Simulation summary

crystal & symmetry & system & theory & remark & result \\
\hline
non-crystalline In-Zn oxide of metal composition In:Zn = 5:1 & - & O atom (bonded to 4 In; 3.97 Å from the defect) (the higher in coupling of 2 such) at an O vacancy (charge +2; the missing O was bonded to 4 In; nearest metals In at 2.1 Å, In at 2.2 Å, In at 2.3 Å, In at 2.3 Å and In at 3.4 Å) & LAK on r²SCAN geometries & such values missed their lab check; a learned potential made the glass; includes a lasting rearrangement of the glass & ¹⁷O QCC (C_Q) 2.26 MHz \\
alpha-tin(II) oxide & - & hydrogen in an interstitial position next to hydrogen in an interstitial position, q = +2 & DFT (r2SCAN) & such values missed their lab check, which had only other elements & initial-state Sn 3d core-level binding-energy shift relative to the perfect crystal (single atom 4.5 Å from the defect center, lower value of the 2 inequivalent sites at that distance) 0.40 eV; initial-state Sn 3d core-level binding energy shift relative to the pristine crystal for an atom 4.5 Å from the defect center (higher value of 2 inequivalent site types at that distance) 0.56 eV; initial-state Sn 3d core-level binding energy shift relative to the pristine crystal for an atom 4.7 Å from the defect center 0.47 eV \\
clean TiN (100) facet & - & inhibitor layer of thiophene (bound by thiophene → C4H3S* + ½ H2), simulation cell cross-section 1.78 nm² & rev-vdW-DF2//r²SCAN+rVV10 & r2SCAN+rVV10 missed its lab check on layers' densities and losses; its electronic state is in doubt; this layer may not form & reaction energy per added molecule from 3.4 to 3.9 per nm² -0.16 eV; reaction energy per added molecule from 3.9 to 4.5 per nm² 0.33 eV \\
W on In's site with added H near the interface of amorphous Al2O3 on amorphous In3GaZn2O8 & - & 0.3 Å into the amorphous In3GaZn2O8 from interface 1 & hybrid DFT (HSE06) & one site in one model; a metastable level; the glass itself may hold the carrier; this method missed its lab check & +3/+2 trap level above the valence band edge of amorphous In$_3$GaZn$_2$O$_8$ 2.23 eV \\
α-TeO2 & P41212 & interstitial H & hybrid DFT (HSE06) & - & H–O nearest-neighbour bond length for charge +1 0.97 Å; H–O nearest-neighbour bond length for charge -1 1.00 Å \\
a-InGaZnO$_4$ (cooling rate 3 K/ps) & - & O atom (bonded to 2 In and 1 Zn at 1.88 to 2.05 Å), pristine, quenched model 4 & DFT (r2SCAN) & such values missed their lab check; a learned potential made the glass & ¹⁷O QCC (C_Q) 5.13 MHz; electric field gradient asymmetry parameter 0.33 \\
Ir & Fm-3m & under a constant hydrostatic pressure of 4 GPa, in shear on (111) along [11-2], other stresses relaxed, stress and strain counted from the hydrostatic state & DFT (r2SCAN) & - & volume strain ε$_V$ under 1.4% applied shear strain 0.0 %; volume strain ε$_V$ under 3.5% applied shear strain 0.1 %; volume strain ε$_V$ under 7% applied shear strain 0.3 %; volume strain ε$_V$ under 10.5% applied shear strain 0.6 % \\
gas-phase reaction Mo(OtBu)4 → Mo(OtBu)3 + OtBu & - & - & r²SCAN-D4//PBE0-D3(BJ) & not checked against measurements; a ground state's spin is unsure & bond dissociation enthalpy at 298 K 316.3 kJ/mol \\